Simulation summary

compound & system & theory & remark & result \\
\hline
a-InGaZnO (In:Ga:Zn = 2:3:1) & In atom (neighbours O at 2.16, 2.18, 2.20, 2.24, 2.30 and 2.32 Å; nearest metal Ga at 3.12 Å; 2.5 Å from the defect) at an O vacancy (charge +1; the missing O was bonded to 3 In; nearest metals In at 2.0 Å, In at 2.1 Å, In at 2.5 Å, Zn at 3.4 Å and Ga at 3.5 Å) & r2SCAN meta-GGA & a learned potential made the glass; this form is never the stable one in HSE06 & s contribution to the local spin moment in the PAW sphere 0.003 electrons; l = 1 projected spin population in the atom's PAW augmentation sphere 0.001 electrons; d contribution to the atomic spin moment inside the PAW sphere 0.001 electrons \\
atomic O adlayer on Al/Ni-terminated NiAl(110) & 0.94 nm² cell & rev-vdW-DF2 & the surface itself rearranges & WF at 10.7 per nm² 5.43 eV; Bader net charge per adsorbed species (mean) at 10.7/nm² -1.55 e; WF at 12.8 per nm² 5.09 eV; Bader net charge per adsorbed species (mean) at 12.8/nm² -1.54 e; WF at 13.8 per nm² 4.99 eV; Bader net charge per adsorbed species (mean) at 13.8/nm² -1.55 e \\
SiCl* → Cl* + Si* on Rh(211) & - & harmonic transition-state theory on RPBE//rev-vdW-DF2 & - & log10 k_fwd (s⁻¹) at 200 °C 5.3; log10 k_fwd (s⁻¹) at 300 °C 6.6; log10 k_fwd (s⁻¹) at 400 °C 7.4; 300 °C reverse rate constant per site at unit coverages, log10(k/s⁻¹) 4.3 \\
the gas-phase dissociative electron attachment e⁻ + Ga(CF3)3 → Ga(CF3)2 + CF3⁻ & - & ωB97M-V//ωB97X-D3(BJ) & not checked against measurements & thermodynamic threshold (T = 0 K) 1.15 eV \\